Calculated properties

r2SCAN+rVV10 predicts that ScMg5Ga2 in Immm, #71 has a mass per unit volume of 3.02 g/cm^3, a cohesive energy Ec of 2.56 eV per atom and an electronic density of states at the Fermi level N(EF) of 0.464 per eV per atom.
band alignment in G0W0 (on r2SCAN's bands) predicts that the (100) surface of MgBe2Se3 in Cmc21, #36 (against: water) has an IP (G0W0) of 7.62 eV, an E_vac − E_CBM (G_0W_0) of 2.43 eV, an E_CBM − E(H⁺/H₂) at pH 7 (G0W0, vacuum energy scale) of 1.59 eV, a G0W0 driving force for oxygen evolution at pH 7 of 2.37 eV and a lower of the G0W0 driving forces for HER and OER on the most stable facet at pH 7 of 1.59 eV.
r2SCAN predicts that Zr2ZnN in Cmcm has an elongation ratio of the Wulff shape of 1.05, a flatness of the crystal's equilibrium form of 1.08, a Wulff area fraction of the main facet family of 33 %, an average surface energy of the equilibrium crystal shape of 1.77 J/m², a formation energy of a 5 nm nanoparticle of -0.926 eV per atom and a sphericity of the equilibrium crystal shape of 0.92.
r2SCAN predicts that Ni4Cu3 in I4/mmm, #139 has an average energy of a set of vacancies of 1.42 eV.
PBEsol gives SrNb4O6 in P4/mmm, #123 a modulus of rigidity (G) of 117 GPa and a Young's modulus of 295 GPa.
r2SCAN+rVV10 gives the (010) surface of β-SbBr3 a surface formation energy of 0.14 J/m².
r2SCAN predicts that Sr2InTaO6 in P21/c, #14 has a mass per unit volume of 7.01 g/cm^3, a decomposition energy (negative if stable) of -42 meV per atom and a cohesive energy Ec of 6.08 eV per atom.
r2SCAN predicts that Pb2Y2O7 in Fd-3m, #227 has a STH level depth of 0.57 eV, a STH binding energy of 0.13 eV and an O-site self-trapped hole (STH) level above the valence band edge of 0.57 eV.
the study of a defect (r2SCAN, against HSE06's band edges) predicts that N_i in Ruddlesden-Popper Ba2ZrO4 has a defect formation energy at mid-gap under the most favorable growth conditions of 4.15 eV and an interstitial E_f at EF = Eg/2 (elemental chemical potential) of 3.12 eV.
HSE06 predicts that LiNbO3-type ZnTiO3 in R3c, #161 has a cell volume per atom of 10.2 Å^3/atom.
r2SCAN+rVV10 gives EuZnGe in P63/mmc, #194 a ΔE = E(FM) − E(lowest order, noncollinear included) of 0.0 meV per magnetic atom.
HSE06 predicts that GaAl7N8 in Cm has a calculated band gap Eg of 5.23 eV.
r2SCAN+rVV10 predicts that KNaO in P4/nmm, #129 has a mass per unit volume of 2.72 g/cm^3, a decomposition energy (negative if stable) of -5 meV per atom and a cohesive energy Ec of 2.94 eV per atom.
r2SCAN+rVV10 predicts that Sr4UN4 in C2/m, #12 has a mass per unit volume of 5.27 g/cm^3, a decomposition energy (negative if stable) of 30 meV per atom, a cohesive energy Ec of 4.83 eV per atom and an electronic density of states at the Fermi level N(EF) of 0.19 per eV per atom.
r2SCAN predicts that the (001) surface of Sc3PtGe3 in C2/m, #12 has a surface formation energy of 1.30 J/m².
r2SCAN+rVV10 gives CsNbN2 in Fd-3m, #227 a K0 of 106 GPa.